DFT results

Crystal & Space group & Case & Method & E$_{form}$ [eV] \\
\hline
orthorhombic CdZn$_{7}$O$_{8}$ & Pmm2, No. 25 & neutral oxygen vacancy ($\mathrm{V_{O}}$) (site 2 of 5), 32 atoms per supercell, pure elements as reference & DFT (r2SCAN) & 4.17 \\
rhombohedral Y$_{8}$GeSe$_{3}$S$_{3}$ & R-3m, No. 166 & neutral sulfur interstitial ($\mathrm{S_{i}}$), 30 atoms per supercell, pure elements as reference & PET-MAD-S 1.6 (machine-learned potential) & -4.36 \\